r2SCAN+SOC predicts that the (100) surface of Tc2P3 (space group C2/m) (10.2 Å film) has a density of states within about 0.2 eV of the Fermi level of 0.502 states/eV per atom.
r2SCAN meta-GGA gives GaCd2CuS4 (space group Cm, No. 8) a theoretical smallest direct gap of 0.281 eV.
HSE06 hybrid DFT predicts that ordered Ta0.75Nb0.25S2 (space group Immm, No. 71) has a density of states within about 0.4 eV of the Fermi level of 0.389 states/eV per atom.
HSE03 gives a 2D slab of Mo2Ti2NbS10 (space group Cm, No. 8) (N = 2 layers) a work function of 6.2 eV.